DFT results

| Compound | Space group | Case | Method | Remark | Result |
|---|---|---|---|---|---|
| one CO2 molecule on free-standing monolayer h-BN with a 16-atom hole (four rings, fused as in pyrene) whose 10 rim atoms each carry one H | - | the relaxed defect's two sides differ, and one is called the upper | HSE06-D3(BJ) on r2SCAN+rVV10 geometries | r2SCAN+rVV10 missed its lab check on the few such cases measured | adsorption energy in the physisorption well on the upper side, negative if bound -0.215 eV |
| 5-coordinated surface site of GaF3 (01-12) | - | reaction GaBr* + F* + SiBr4(g) → GaBr2* + SiFBr3(g) at a top Ga atom (originally bonded to 5 F), 2.01 nm² surface cell | rev-vdW-DF2//r2SCAN+rVV10 | not checked against measurements; a state may be metastable | reaction energy of ligand uptake -0.34 eV |
| nitrogen dangling bond with two Si neighbours and one Al neighbour plus an added H atom, near the interface of Si3N4 grown on the polar faces of Al0.25Ga0.75N | - | 1.1 Å inside a-Si3N4, from interface 1, the metal face (0001) of Al0.25Ga0.75N against Si3N4 | r²SCAN | one site in one model; shallow levels aren't counted; a lower structure may be missing | sole stable charge state within the Al0.25Ga0.75N band gap 0.00 e |
| rutile (TiO2) | - | point defect Ag_Ti, charge 0, spin 1/2, about D2h symmetry, nucleus: Ag with 6 O at 2.00 to 2.09 Å, part of the defect and with the most spin | r2SCAN on HSE06 geometries | this charge is never the stable one | ∫(ρ↑ − ρ↓) dV over the atom's Voronoi cell 0.376 electrons |
| alpha-Al2O3 | - | nearest-neighbor N_O–Zn_Al pair, charge -1, spin 1/2, about C1 symmetry, nucleus: O with 3 Al at 1.82 to 1.92 Å and 1 Zn at 1.96 Å, 2.9 Å from the atom with the most spin | r2SCAN on HSE06 geometries | in a test radical the isotropic part was over 25% off the all-electron value | ¹⁷O Fermi contact term -14.9 MHz; A_dip(¹⁷O) (A∥ = A_iso + 2A_dip) -5.18 MHz |
| aqueous conversion of [In(C3H7NO2)(OH)(H2O)4]²⁺ (octahedral, singlet, ligand bound by 1 carboxyl O, protonated at amine N) to [In(C3H6NO2)(H2O)4]²⁺ (octahedral, singlet, ligand bound by 1 amine N and 1 carboxyl O) | - | balanced by liquid water; ligand, in any protonation state: L-alaninate | PBE0-D3(BJ)/SMD//B3LYP-D4 with no outer waters | not checked against measurements | standard-state Gibbs free energy change (25 °C) -5.2 kJ mol⁻¹ |
| In-Ga-Zn oxide (amorphous, 1:2:1 metal atomic ratio) | - | O atom (bonded to 3 Ga; 3.17 Å from the defect) at an O vacancy (charge +2; the missing O was bonded to 2 Ga and 1 Zn; nearest metals Zn at 2.1 Å, Ga at 2.3 Å, Ga at 2.9 Å, Ga at 3.0 Å and Zn at 3.7 Å) | LAK on r2SCAN geometries | such values missed their lab check; a learned potential made the glass | nuclear quadrupole coupling constant C_Q of ¹⁷O 3.14 MHz |
| gas-phase ligand exchange GaF3 + Si(CH3)3(N(CH3)2) → Ga(N(CH3)2)F2 + SiF(CH3)3 | - | - | PBE0-D3(BJ)//ωB97X-D3(BJ) | not checked against measurements | enthalpy barrier at 298 K with respect to the free reactants on the singlet potential energy surface -68.4 kJ mol⁻¹ |
| Ga dangling bond (backed by two As and one O) with added F near the interface of Al2O3 on Ga-terminated GaAs(001) | - | d = 0.7 Å into GaAs, measured from interface 1 (Al2O3 on the upper, cation-terminated (001) face of GaAs) | HSE | one site in one model; the site was built around H, so may be tight; a lower structure may be missing; the passivant also bonds to other atoms; not checked against measurements | reaction energy ΔE of passivation by atom exchange with F2 molecules, for a Fermi level in the middle of the GaAs band gap (ΔE < 0 if exothermic) -4.46 eV; passivation energy using HF, liberating 1/2 H2, negative when exothermic, with EF at gap centre of GaAs -1.55 eV |
| alpha-quartz SiO2 | - | nearest-neighbor S_O–F_i pair, lowest-energy configuration for each charge state | r²SCAN | not checked against measurements | lowest principal value of the elastic dipole tensor for q = +1, EF = E_VBM (positive = expansive) 2.8 eV; elastic dipole tensor, middle principal component, q = +1, EF at VBM, positive if the defect expands the lattice 4.9 eV; largest elastic dipole eigenvalue at charge +1, Fermi energy at the valence-band maximum (positive if the lattice expands) 10.6 eV |
| unbroken Hf-O bond near the interface between amorphous HfO2 and a single MoS2 layer | - | 2.1 Å into the amorphous HfO2 from interface 1, total charge 0, reaction: Hf-O + HF → Hf-F + H-O | r2SCAN+rVV10 | one path at one site in one model; the start was held apart, and is no minimum; not checked against measurements | ΔE = E_final − E_initial -1.31 eV |
| monoclinic ZrO2 | No. 14 | substitutional vanadium impurity at the Zr site, overall spin moment 1 μB when the defect charge is 0, 2 μB when it is -1 | HISS | the host also self-traps holes; such values missed their lab check | vertical luminescence energy for valence-band hole capture, initial defect charge -1 1.40 eV; vertical optical ionization energy, hole to the valence band, initial charge state 0 4.23 eV |